Simulation summary

RPBE//rev-vdW-DF2 predicts that the (210) surface of Mo3Si (Pm-3n) (outer planes as cut: Mo/Mo4Si/Mo/Si at depths of 0.0/0.5/1.1/1.6 Å) (remark: not checked against measurements) has a WF of 4.18 eV. RPBE//rev-vdW-DF2 predicts that the (210) facet of Al₃Sc (scandium trialuminide) (Pm3̄m, no. 221) (outer planes as cut: AlSc/Al2/AlSc/Al2 at depths of 0.0/0.9/1.8/2.7 Å) (remark: not checked against measurements) has a WF of 3.07 eV. DFT-PBEsol gives Rh(111) with Co in a quarter of its top layer (remark: the program warned about an electronic state; the added element's arrangement is assumed) a WF of 5.21 eV. r²SCAN+rVV10 on rescaled PBEsol geometries gives the (5 5 1̄) surface plane of NiAl (nickel monoaluminide) (Pm3̄m, no. 221) (unreconstructed, vicinal to (110), lowest-energy edge termination in PBEsol at midway chemical potentials, whose least coordinated atom is Al with 7 neighbours, with 0.5 more Al atoms per period than the crystal and its terraces would have) (remark: not checked against measurements) a WF of 4.77 eV. r²SCAN+rVV10//rev-vdW-DF2 predicts that the (112) facet of ZrAl₃ (zirconium trialuminide) (I4/mmm, no. 139) (outer planes as cut: AlZr/Al2/AlZr/Al2 at depths of 0.0/0.7/1.3/2.0 Å, axes: 4.0 × 4.0 × 17.3 Å) (remark: not checked against measurements) has a WF of 4.09 eV. Measurements on ZrAl3 (phase not stated) find a work function of 3.31 eV (1400 K, approximate). LDA on rescaled PBEsol geometries gives the (113) facet of NiSi₂ (nickel disilicide) (fluorite structure, unreconstructed, terrace ending in a whole Si-Ni-Si layer, vicinal to (111), third lowest-energy edge termination in PBEsol at midway chemical potentials, whose least coordinated atom is Ni with 4 neighbours, with 1 fewer Si atom per period than the crystal and its terraces would have) (remark: not checked against measurements) a WF of 4.67 eV. rev-vdW-DF2 gives the AlCu(100) surface (C2/m, no. 12) (outer planes as cut: Al/Al/Cu/AlCu at depths of 0.0/0.3/0.5/1.5 Å, axes: 12.1 × 4.1 × 6.9 Å) (remark: not checked against measurements) a WF of 4.43 eV. RPBE//rev-vdW-DF2 gives the (213) facet of NbAl₃ (niobium trialuminide) (I4/mmm, no. 139) (outer planes as cut: Al/Al/Nb/Al at depths of 0.0/0.4/0.7/1.1 Å, axes: 3.8 × 3.8 × 8.6 Å) (remark: not checked against measurements) a WF of 4.04 eV. r²SCAN+rVV10 predicts that Sn-alloyed Ir(111), with a top-layer Sn fraction of 0.25 (remark: the program warned about an electronic state; the added element's arrangement is assumed) has a WF of 4.88 eV. r²SCAN+rVV10 gives a one-atom-thick Zn film lattice-matched to Cu(111) (remark: the added element's arrangement is assumed) a WF of 4.69 eV. RPBE on rescaled PBEsol geometries gives the (3 3 1̄) surface plane of RuAl (ruthenium aluminide) (Pm3̄m, no. 221) (unreconstructed, vicinal to (110), lowest-energy edge termination in PBEsol at midway chemical potentials, whose least coordinated atom is Al with 7 neighbours, with 0.5 more Al atoms per period than the crystal and its terraces would have) (remark: not checked against measurements) a WF of 4.51 eV. RPBE//rev-vdW-DF2 predicts that the (101̄0) facet of TaSi₂ (tantalum disilicide) (P6₄22, no. 181) (outer planes as cut: Ta/Si2/Si/Ta2 at depths of 0.0/0.7/1.3/2.1 Å) (remark: not checked against measurements) has a WF of 3.69 eV. Experiment gives TaSi2 (P6222) a work function of 4.71 eV (298 K).